Simulation summary

## trirutile-type lithium hexafluorotitanate, (001) slab, 18.1 Å thick film
r2SCAN+D3(BJ)-ATM results
surface energy γ: 0.40 J/m^2

## PtIr3 [Pmmn], (001) slab, 10.9 Å thick film
MACE-MPA-0 (machine-learned potential) results
surface energy γ: 3.03 J/m^2